- a 5-atom Ir cluster on bare monoclinic WO3(001), unreacted with the surface: PBEsol (remark: the same calculation in r2SCAN+rVV10 missed its lab check; the flat form isn't level) E_upright/heaped − E_flat -1.53 eV
- SiO2 on Si(001), O atom (bonded to 2 Si at 1.64 to 1.65 Å with an angle of 153°; 3.9 Å from the defect's centre; 0.3 Å into the Si from the interface) at a Si dangling bond (backed by three Si, a model of the Pb1 centre) with added S (charge 0; spin moment 1 μB; 0.3 Å into the Si from the interface) in a stack: r²SCAN ΔSCF on HSE06 geometries (remark: atoms' shifts narrowly missed their lab check; one small model of the interface; the mean of any spin-split line; includes this model's interface dipole) O 1s binding energy shift relative to the average inside the defect-free amorphous SiO₂ -1.38 eV
- In dangling bond (backed by two P and one O) with Si in place of the In near the interface of Al2O3 on In-terminated InP(001), 0.4 Å into the InP from interface 1, the upper cation-terminated (001) face of InP against Al2O3: HSE06 (remark: one site in one model; this method missed its lab check) Fermi contact coupling of 29Si at the atom carrying the most spin, charge state +1 -726.3 MHz
- S diffusion along the coincidence interface of Ir(111) with bcc Ta(110), matched at 6:5 surface cells, rotated by 19.5°, Ta strained by 0.8% and -1.3%: RPBE (remark: the same calculation in r2SCAN missed its lab check; an idealized interface; metastable, as the host can rebuild around the defect) energy of substitutional S paired with an Ir-site vacancy, relative to the lowest-energy S state there 0.43 eV
- gaseous MgCl(NEtMe), name: chloro(ethylmethylamido)magnesium: binary-encounter-Bethe (BEB) theory on G0W0 levels//ωB97X-D3(BJ) (remark: not checked against measurements) total EI cross section (8 eV) 0.00335 Å², total EI cross section (10 eV) 0.408 Å², total EI cross section (12 eV) 1.06 Å², total EI cross section (15 eV) 3.17 Å², total EI cross section (20 eV) 7.26 Å², total EI cross section (30 eV) 12.9 Å²
- amorphous phase of In-Ga-Zn-O with 2:2:1 cation stoichiometry, O atom (bonded to 2 In and 1 Ga; 3.51 Å from the defect) at interstitial H (charge +1; as a hydroxyl; nearest metals In at 2.7 Å, Zn at 2.9 Å, In at 3.0 Å, Zn at 3.0 Å and In at 3.0 Å): r²SCAN (remark: such values missed their lab check; a learned potential made the glass; includes a lasting rearrangement of the glass) NQCC C_Q for ¹⁷O 5.00 MHz, asymmetry parameter η of the electric field gradient tensor 0.15
- pristine (101) facet of anatase TiO₂, C atom (bonded to 3 H and Si; one of 3 alike) of intact adsorbed SiHMe3, coverage 0.86 per nm²: r²SCAN on r²SCAN+rVV10 geometries Bader charge on C in the ground state -0.73 e, net Bader charge of the core-ionized carbon atom, core-hole charge included -1.42 e, Bader electrons gained by the adsorbate upon core-hole creation (overestimates the charge transfer) 0.07, spread of initial-state C 1s binding-energy shifts over like sites (maximum minus minimum) 0.14 eV
- solute Mg at the coherent Ir(111)/Ru(0001) heterointerface, one solute atom per 0.77 nm², matched at 1:1 surface cells, rotated by 0°, Ru strained by 0.5% and 0.5%: r²SCAN (remark: this method missed its lab check; an idealized interface, with no sites tried inside the Ru; the conductor would break within itself first) Rice-Wang change in work of separation per solute atom, solute on the Ir fracture surface (negative if embrittling) -0.75 eV, change in work of separation per unit area (solute on the Ir fracture surface) -0.16 J/m^2
- missing O atom near the interface of SiO₂ on a relaxed Si₀.₂₅Ge₀.₇₅(001) substrate, 5.6 Å into the amorphous SiO2 from interface 2, at a site bonded to 2 Si, Fermi level at the VBM of Si0.25Ge0.75, against O2 molecules: HISS (remark: one site in one model; not checked against measurements) ΔE_f, charge state 0 5.99 eV
- scandium trialuminide (Al₃Sc) (Pm-3m), L12 structure, in tension along [210], other stresses relaxed: r²SCAN (remark: this method missed its lab check) ideal tensile strength σ_ideal at the first Cauchy stress maximum 12.3 GPa, σ_ideal/E 0.063
- Mg_3/AlN(10-10) (clean surface), unreacted with the surface: r²SCAN+rVV10 (remark: this method missed its lab check) E_upright/heaped − E_flat 0.17 eV
- gallium nitride (GaN), Wᵢ, charge 0, atom: Ga with 3 N at 1.90 to 2.43 Å and 1 W at 2.31 Å, 2.3 Å from the defect: HSE06 ΔSCF on r²SCAN geometries (remark: such values missed their lab check, which had only other elements; metastable, as the same atoms form a lower defect) Ga 2p core-level shift relative to the perfect crystal -0.49 eV
- TiAlN2 (I41/amd), Cl trapped at a vacancy of N, Cl next to 3 Al and 3 Ti and 2 N, including the vacancy's formation, Cl taken from HCl with release of H2, removed N referred to the pure element: RPBE on rescaled r²SCAN geometries (remark: not checked against measurements) solution energy without ZPE correction 5.60 eV, energy of dissolution (r2SCAN ZPVE included) 5.62 eV
- bilayer of GaSe-type In2SeTe (Te-In-In-Se from the bottom) on GaSe-type In2SeTe (Se-In-In-Te from the bottom) in AbbA AccA stacking, sites lettered from the bottom, anions in capitals: HSE06-D3(BJ) on r²SCAN+rVV10 geometries (remark: not checked against measurements; sensitive to the layer spacing, which this method didn't relax) ΔE relative to AbbA BaaB stacking 159.17 meV per unit cell
- amorphous In-Ga-Zn oxide (In:Ga:Zn = 3:1:2), O atom (bonded to 3 In and 1 Ga; to 2 In and 1 Ga without the defect; 2.28 Å from the defect) at interstitial H (charge -1; as H on metal; nearest metals Ga at 1.7 Å, In at 1.9 Å, In at 2.3 Å, Zn at 3.2 Å and Ga at 3.5 Å): HSE06 on r²SCAN geometries (remark: such values missed their lab check; a learned potential made the glass; usually not the lowest form at this charge) NQCC C_Q for ¹⁷O 2.79 MHz
- (100)-oriented Si₀.₅Ge₀.₅ with a 2×1 surface whose dimer atoms each carry one Cl, etch step (*Ge)2GeCl2 → the surface without it + GeCl2(g) (GeCl2 leaving; once the site has reacted with 1 HCl), at the Ge that starts bonded to Cl at 2.17, Cl at 2.18, Ge at 2.45 and Ge at 2.46 Å, whose 2.45 Å bond breaks, whose 2.46 Å bond breaks, 1.22 nm² cell: HSE06-D3(BJ)//r²SCAN+rVV10 with a ωB97M-V cluster correction (remark: r2SCAN+rVV10 missed its lab check on barriers; includes the strain of a crowded layer; one random arrangement of the alloy) ΔE‡ 1.77 eV, reverse activation energy from an intermediate 1.06 eV, overall activation barrier including desorption (largest uphill energy difference from any state to a later one) 2.10 eV
- [Pb(C₂H₃O₂)(H₂O)₃]⁺(aq) + C₂H₃O₂⁻(aq) ⇌ [Pb(C₂H₃O₂)₂(H₂O)](aq) + 2 H₂O, ligand, in any protonation state: acetate: ωB97M-V/SMD//B3LYP-D4 with 12 explicit outer waters (remark: this method missed its lab check; the method's mean absolute error on like measurements is 2.5 log units) log₁₀ K_bind (25 °C) 2.3, standard Gibbs free energy of reaction at 25 °C -13.2 kJ/mol
- Cu diffusion along the Σ11 [1-10] symmetric tilt boundary with a (113) boundary plane in fcc Rh: r²SCAN (remark: this method missed its lab check) Q along [1-10] (formation + migration) 2.42 eV, Q along [33-2] (formation + migration) 3.09 eV, activation energy difference relative to bulk diffusion, along the easiest direction -1.02 eV, effective boundary activation energy with segregation, Q_gb + E_seg, minus the bulk activation energy (lowest-Q direction) -1.15 eV
- amorphous Ga-Zn mixed oxide with a molar Ga-to-Zn ratio of 1:1, O atom (bonded to 2 Ga and 1 Zn; to 2 Ga and 2 Zn without the defect; 3.78 Å from the defect) at an O vacancy (charge +2; the missing O was bonded to 2 Ga and 1 Zn; nearest metals Ga at 1.6 Å, Ga at 2.0 Å, Zn at 2.0 Å, Zn at 3.0 Å and Zn at 3.4 Å): LAK on r²SCAN geometries (remark: such values missed their lab check; a learned potential made the glass; includes a lasting rearrangement of the glass) NQCC C_Q for ¹⁷O 4.42 MHz
- CH₂ on N(CH₃)₂/Mo(110) at a precoverage of 4.5 N(CH₃)₂/nm², 1.12 nm² cell: RPBE//rev-vdW-DF2 (remark: the same calculation in rev-vdW-DF2 missed its lab check on clean surfaces; the layer rearranges into a higher form than its reference, and a lower one may exist) formation energy ΔE_f with respect to gaseous CH₄ and H₂ 1.28 eV, shift in adsorption energy vs. the clean surface (positive if weaker) 0.57 eV
- amorphous Ga-Zn mixed oxide with a molar Ga-to-Zn ratio of 2:1, O atom (bonded to 3 Ga; 3.14 Å from the defect) at an O vacancy (charge +2; the missing O was bonded to 2 Ga and 1 Zn; nearest metals Ga at 2.0 Å, Ga at 2.3 Å, Zn at 2.5 Å, Ga at 3.1 Å and Ga at 3.4 Å): r²SCAN (remark: such values missed their lab check; a learned potential made the glass; includes a lasting rearrangement of the glass) NQCC C_Q for ¹⁷O 6.11 MHz, asymmetry parameter η of the electric field gradient tensor 0.57
- amorphous In-Zn mixed oxide with a molar In-to-Zn ratio of 1:5, Zn atom (bonded to 4 O at 1.96 to 2.06 Å) (the higher in coupling of 2 such), defect-free, quenched sample 4: r²SCAN with semicore states (remark: such values missed their lab check; a learned potential made the glass) QCC C_Q for Zn-67 49.2 MHz
- carbon-doped oxide (SiCOH) with one CH3 per Si (amorphous Si₂₂C₂₂O₃₃H₆₆ model), reaction Si-O + CH3OH → Si-OCH3 + H-O of one molecule with one Si-O bond, at one 1.63 Å bond picked for a low product, with the attacked Si bonded to 4 O, and the leaving O to 2 Si at an angle of 128° to the bond, in the product: r²SCAN+rVV10 (remark: the glass is a bond-switching model) interatomic distance from the attacked Si center to the leaving-group O 3.84 angstrom, Si···O separation of the attacked centre and the guest molecule's O 1.64 angstrom, distance of the transferred hydrogen atom from the molecule's oxygen atom 1.97 angstrom, distance of the transferred hydrogen atom from the leaving oxygen atom 0.97 angstrom
- O vacancy near the SiO₂/4H-SiC(1-100) interface, 1.3 Å into the amorphous SiO2 from interface 1, at a site bonded to 2 Si: HSE06 (remark: one site in one model; shallow levels aren't counted) q (stable for all E_F in the 4H-SiC gap) 0.00 e